Computed values

formula  case  functional  remark  result
amorphous ternary oxide containing indium and gallium in a mole ratio of 1 to 5  Ga atom (neighbours O at 1.86, 1.89 and 1.92 Å; H at 1.56 Å; nearest metal In at 3.12 Å; 1.56 Å from the defect) at an O vacancy holding one H (charge +1; as H on metal; the missing O was bonded to 1 In and 2 Ga; nearest metals Ga at 1.8 Å, In at 2.3 Å, Ga at 3.0 Å, Ga at 3.6 Å and Ga at 3.7 Å)  HSE06 on r²SCAN geometries  such values missed their lab check; a learned potential made the glass; includes a lasting rearrangement of the glass  quadrupole coupling C_Q of ⁷¹Ga -26.1 MHz; field-gradient asymmetry η 0.78
amorphous ternary oxide containing gallium and zinc in a mole ratio of 2 to 1  Ga atom (bonded to 4 O at 1.82 to 1.88 Å) (the 4th highest in coupling of 4 such), non-defective cell, melt-quench realization 3  r2SCAN meta-GGA  such values missed their lab check; a learned potential made the glass  quadrupole coupling C_Q of ⁷¹Ga -14.6 MHz; field-gradient asymmetry η 0.82
amorphous ternary oxide containing gallium and zinc in a mole ratio of 5 to 1  Ga atom (bonded to 4 O at 1.81 to 1.92 Å), non-defective cell, melt-quench realization 3  r2SCAN meta-GGA  such values missed their lab check; a learned potential made the glass  quadrupole coupling C_Q of ⁷¹Ga 20.1 MHz; field-gradient asymmetry η 0.52
amorphous In-Ga oxide (In:Ga = 1:2)  Ga atom (bonded to 4 O; 3.56 Å from the defect) at interstitial H (charge +1; as a hydroxyl; nearest metals Ga at 2.6 Å, Ga at 2.6 Å, Ga at 2.7 Å, Ga at 3.1 Å and In at 3.3 Å)  r2SCAN meta-GGA  such values missed their lab check; a learned potential made the glass; includes a lasting rearrangement of the glass  quadrupole coupling C_Q of ⁷¹Ga -12.7 MHz; field-gradient asymmetry η 0.82
amorphous In-Ga-Zn oxide (In:Ga:Zn = 2:3:1)  Ga atom (bonded to 4 O at 1.82 to 1.94 Å), defect-free, quenched sample 6  r2SCAN meta-GGA  such values missed their lab check; a learned potential made the glass  quadrupole coupling C_Q of ⁷¹Ga 21.2 MHz; field-gradient asymmetry η 0.45
amorphous In-Ga-Zn oxide (In:Ga:Zn = 1:4:1)  Ga atom (bonded to 5 O at 1.83 to 2.17 Å) (the lower in coupling of 2 such), defect-free, quenched sample 7  HSE06 on r²SCAN geometries  such values missed their lab check; a learned potential made the glass  quadrupole coupling C_Q of ⁷¹Ga 18.5 MHz
amorphous ternary oxide containing gallium and zinc in a mole ratio of 1 to 1  Ga atom (bonded to 4 O at 1.83 to 1.86 Å) (the lower in coupling of 2 such), non-defective cell, melt-quench realization 6  r2SCAN meta-GGA  such values missed their lab check; a learned potential made the glass  quadrupole coupling C_Q of ⁷¹Ga -8.7 MHz; field-gradient asymmetry η 0.77
amorphous Ga₂O₃ (a-Ga₂O₃)  Ga atom (bonded to 5 O; 3.89 Å from the defect) at interstitial H (charge +1; as a hydroxyl; nearest metals Ga at 2.4 Å, Ga at 2.5 Å, Ga at 3.0 Å, Ga at 3.1 Å and Ga at 3.2 Å)  LAK on r²SCAN geometries  such values missed their lab check; a learned potential made the glass; the sign means little, as η is near 1  quadrupole coupling C_Q of ⁷¹Ga 9.0 MHz
amorphous Ga-Zn oxide (Ga:Zn = 1:2)  Ga atom (bonded to 4 O at 1.81 to 1.90 Å), defect-free, quenched sample 4  r2SCAN meta-GGA  such values missed their lab check; a learned potential made the glass  quadrupole coupling C_Q of ⁷¹Ga 19.1 MHz; field-gradient asymmetry η 0.67
amorphous mixed oxide of indium, gallium and zinc in the atomic proportions 1:2:1  Ga atom (bonded to 4 O at 1.83 to 1.90 Å), non-defective cell, melt-quench realization 8  r2SCAN meta-GGA  such values missed their lab check; a learned potential made the glass; the sign means little, as η is near 1  quadrupole coupling C_Q of ⁷¹Ga -18.3 MHz; field-gradient asymmetry η 0.90
amorphous ternary oxide containing indium and gallium in a mole ratio of 1 to 1  Ga atom (bonded to 4 O; 3.90 Å from the defect) at an O vacancy holding one H (charge +1; as H on metal; the missing O was bonded to 1 In and 2 Ga; nearest metals Ga at 1.6 Å, In at 2.1 Å, Ga at 2.1 Å, In at 3.5 Å and Ga at 3.7 Å)  HSE06 on r²SCAN geometries  such values missed their lab check; a learned potential made the glass  quadrupole coupling C_Q of ⁷¹Ga -12.9 MHz